DFT results

[PBEsol] wurtzite AlN in P63mc, hexagonal, nickel substituting for aluminum, net charge: -2, unpaired electrons: 1 (remark: sensitive to a small gap between the defect's levels): on-site force constant of Ni (softest direction) = 2.7 eV/Å², on-site force constant of Ni (intermediate direction) = 7.1 eV/Å², on-site force constant of Ni (stiffest direction) = 10.5 eV/Å²
[r2SCAN] wurtzite GaN, nickel substituting for gallium, net charge: -1, number of unpaired electrons: 2: on-site force constant of Ni (softest direction) = 10.6 eV/Å², on-site force constant of Ni (intermediate direction) = 11.4 eV/Å², on-site force constant of Ni (stiffest direction) = 11.7 eV/Å²